Simulation summary

- gas-phase dissociative electron attachment e⁻ + AlH(SiMe3) → AlH + SiMe3⁻: B2GP-PLYP-D3(BJ)//ωB97X-D3(BJ) (remark: not checked against measurements) thermochemical threshold energy at 0 K 0.76 eV
- the gas-phase ion-pair formation e⁻ + SnCp2 → SnCp⁺ + Cp⁻ + e⁻: B2GP-PLYP-D3(BJ)//ωB97X-D3(BJ) (remark: not checked against measurements) thermochemical threshold energy at 0 K 6.14 eV
- dissociative attachment process e + IrCl(PF₃)₂ → Cl⁻ + Ir(PF₃)₂ in the gas phase: r²SCAN-D4//ωB97X-D3(BJ) (remark: not checked against measurements) thermochemical threshold energy at 0 K 1.02 eV
- the gas-phase dissociative ionization e⁻ + MoCl5(NH2) → MoCl5 + NH2⁺ + 2 e⁻: r²SCAN-D4//ωB97X-D3(BJ) (remark: not checked against measurements) thermochemical threshold energy at 0 K 12.64 eV
- dissociative ionization of gaseous Mo(CO)(N₂) by electron impact to give Mo(CO) + N₂⁺ + 2 e⁻: r²SCAN-D4//ωB97X-D3(BJ) (remark: not checked against measurements; a ground state's spin is unsure) thermochemical threshold energy at 0 K 16.58 eV
- formation of the BI⁺/Br⁻ ion pair in electron collisions with free BBrI molecules: CCSD(T)//ωB97X-D3(BJ) (remark: not checked against measurements) thermochemical threshold energy at 0 K 8.78 eV
- gas-phase dissociative ionization e⁻ + Ir(acac)(CO)2 → Ir(acac)(CO) + CO⁺ + 2 e⁻, acac: acetylacetonato: r²SCAN-D4//ωB97X-D3(BJ) (remark: not checked against measurements) thermochemical threshold energy at 0 K 17.06 eV
- gas-phase dissociative ionization e⁻ + SnMeCl2 → SnCl2⁺ + CH3 + 2 e⁻: PBE0-D3(BJ)//ωB97X-D3(BJ) (remark: not checked against measurements) thermochemical threshold energy at 0 K 10.84 eV
- dissociative attachment of a free electron to an isolated LaCl molecule to form La⁻ and Cl: r²SCAN-D4//ωB97X-D3(BJ) (remark: not checked against measurements; a ground state's spin is unsure; an atom's spin-orbit lowering may be too small) thermochemical threshold energy at 0 K 4.70 eV
- CHClBr⁻ + F dissociation channel of electron attachment to an isolated CHFClBr molecule: r²SCAN-D4//ωB97X-D3(BJ) (remark: not checked against measurements) thermochemical threshold energy at 0 K 3.10 eV
- gas-phase dissociative electron attachment e⁻ + IMe → C4H5N2⁻ (SMILES C[N+]1=[C-][N]C=C1) + CH3, parent molecule: 1,3-dimethylimidazol-2-ylidene: PBE0-D3(BJ)//ωB97X-D3(BJ) (remark: not checked against measurements) thermochemical threshold energy at 0 K 1.55 eV
- the gas-phase dissociative ionization e⁻ + MgH(vinyl) → Mg(vinyl) + H⁺ + 2 e⁻: B2GP-PLYP-D3(BJ)//ωB97X-D3(BJ) (remark: not checked against measurements) thermochemical threshold energy at 0 K 16.44 eV
- the gas-phase dissociative electron attachment e⁻ + TaH2Cl → TaH2⁻ + Cl: PBE0-D3(BJ)//ωB97X-D3(BJ) (remark: not checked against measurements; a ground state's spin is unsure) thermochemical threshold energy at 0 K 4.39 eV
- the gas-phase ion-pair formation e⁻ + GaMe2(NCO) → GaMe(NCO)⁺ + CH3⁻ + e⁻: CCSD(T)//ωB97X-D3(BJ) (remark: not checked against measurements) thermochemical threshold energy at 0 K 10.16 eV
- gas-phase ion-pair formation e⁻ + Zr(vinyl)Cl3 → ZrCl3⁻ + C2H3⁺ + e⁻: PBE0-D3(BJ)//ωB97X-D3(BJ) (remark: not checked against measurements; a ground state's spin is unsure) thermochemical threshold energy at 0 K 10.72 eV
- Cu⁻ formation from gaseous Cu(N₂) by electron attachment with loss of neutral N₂: PBE0-D3(BJ)//ωB97X-D3(BJ) (remark: not checked against measurements) thermochemical threshold energy at 0 K -1.07 eV
- gas-phase dissociative electron attachment e⁻ + ZnCl(OEt) → Zn(OEt)⁻ + Cl: PBE0-D3(BJ)//ωB97X-D3(BJ) (remark: not checked against measurements) thermochemical threshold energy at 0 K 2.80 eV
- gas-phase dissociative ionization e⁻ + ScMe3 → ScMe2 + CH3⁺ + 2 e⁻: r²SCAN-D4//ωB97X-D3(BJ) (remark: not checked against measurements) thermochemical threshold energy at 0 K 12.83 eV
- dissociative attachment process e + SrH₂ → H⁻ + SrH in the gas phase: ωB97M-V//ωB97X-D3(BJ) (remark: not checked against measurements) thermochemical threshold energy at 0 K 1.76 eV
- the gas-phase dissociative electron attachment e⁻ + Si(OMe)3(OiPr) → Si(OMe)2(OiPr)⁻ + OCH3: PBE0-D3(BJ)//ωB97X-D3(BJ) (remark: not checked against measurements) thermochemical threshold energy at 0 K 3.69 eV
- gas-phase dissociative electron attachment e⁻ + SnH3(OiPr) → SnH3 + OiPr⁻: PBE0-D3(BJ)//ωB97X-D3(BJ) (remark: not checked against measurements) thermochemical threshold energy at 0 K 1.52 eV
- the gas-phase dissociative electron attachment e⁻ + Zr(NEtMe) → Zr + NEtMe⁻: B2GP-PLYP-D3(BJ)//ωB97X-D3(BJ) (remark: not checked against measurements; a ground state's spin is unsure; an atom's spin-orbit lowering may be too small) thermochemical threshold energy at 0 K 2.94 eV
- electron-induced dipolar dissociation (DD) of an isolated Ge(CF₃) molecule into Ge⁺ and [CF₃]⁻: CCSD(T)//ωB97X-D3(BJ) (remark: not checked against measurements) thermochemical threshold energy at 0 K 8.59 eV
- the gas-phase dissociative electron attachment e⁻ + AlEtCl2 → AlCl2 + C2H5⁻: B2GP-PLYP-D3(BJ)//ωB97X-D3(BJ) (remark: not checked against measurements) thermochemical threshold energy at 0 K 3.61 eV
- reaction MnBr(CO)₂(g) + e⁻ → MnBr(CO)⁻(g) + CO⁺(g) + e⁻: CCSD(T)//ωB97X-D3(BJ) (remark: not checked against measurements) thermochemical threshold energy at 0 K 13.34 eV
- the gas-phase dissociative ionization e⁻ + SiF2I → SiFI⁺ + F + 2 e⁻: r²SCAN-D4//ωB97X-D3(BJ) (remark: not checked against measurements) thermochemical threshold energy at 0 K 14.11 eV
- the gas-phase dissociative ionization e⁻ + WCl5(NHMe) → WCl5 + NHMe⁺ (rearranged) + 2 e⁻: PBE0-D3(BJ)//ωB97X-D3(BJ) (remark: not checked against measurements) thermochemical threshold energy at 0 K 8.29 eV
- gas-phase dissociative electron attachment e⁻ + BH(NMe2)2 → B(NMe2)2 + H⁻: CCSD(T)//ωB97X-D3(BJ) (remark: not checked against measurements) thermochemical threshold energy at 0 K 3.78 eV
- the gas-phase dissociative ionization e⁻ + Ir(CO)3(NO) → Ir(CO)3⁺ + NO + 2 e⁻: PBE0-D3(BJ)//ωB97X-D3(BJ) (remark: not checked against measurements) thermochemical threshold energy at 0 K 9.80 eV
- gas-phase dissociative ionization e⁻ + AlH2(NEt2) → AlH2⁺ + NEt2 + 2 e⁻: ωB97M-V//ωB97X-D3(BJ) (remark: not checked against measurements) thermochemical threshold energy at 0 K 11.02 eV
- gas-phase dissociative ionization e⁻ + MoMeF4 → MoF4⁺ + CH3 + 2 e⁻: CCSD(T)//ωB97X-D3(BJ) (remark: not checked against measurements) thermochemical threshold energy at 0 K 11.42 eV
- gas-phase ion-pair formation e⁻ + MoO(Me-amd) → MoO⁺ + Me-amd⁻ + e⁻, Me-amd: N,N'-dimethylacetamidinato: CCSD(T)//ωB97X-D3(BJ) (remark: not checked against measurements; some of this molecule's thresholds have a large triples correction; a ground state's spin is unsure) thermochemical threshold energy at 0 K 10.36 eV